[LDA] Ca3Al2O6 [I4/mmm], P substituting for O (next to 1 Al), 1 in 30 (remark: doubtful: it includes the strain energy of another functional's geometry): ΔE_sub = 7.9 eV
[rev-vdW-DF2] Pd₂AuSe₃ [P-3m1], Bi_Au, 1 in every 6 substituted (remark: doubtful: it includes the strain energy of another functional's geometry): ΔE_sub = -1.0 eV
[TM] ZrSn₄S₄Se₆ [P3m1], P_Se (site 4 of 6), 1 in every 18 substituted (remark: doubtful: it includes the strain energy of another functional's geometry): ΔE_sub = 1.9 eV
[PBEsol] PbSnSSe [P2₁/m], P_Se, 1 in every 8 substituted (remark: doubtful): ΔE_sub = 1.2 eV